Computed values

r²SCAN's bands fitted to HSE06's (with spin-orbit coupling) run on Ba₂ZnSb₂ in Ibam, No. 72 finished: band gap of the bands used, in HSE06 with spin-orbit coupling = 0.58 eV
r²SCAN with independent particles and HSE06's gap, at long wavelengths run on double perovskite Ca₂AlNbO₆ finished: long-wave birefringence by independent particles = 0.011, long-wave refractive index by independent particles = 2.03
r²SCAN+U run on BaLa₄Cu₄FeO₁₃ in P4/m, No. 83 finished: density = 6.91 g/cm³, energy above competing phases = -3 meV/atom, states at Fermi level = 0.26 per eV per atom
r²SCAN+rVV10 run on AgMg2InS4 in Cm, (11-1) surface finished: surface energy = 0.6 J/m2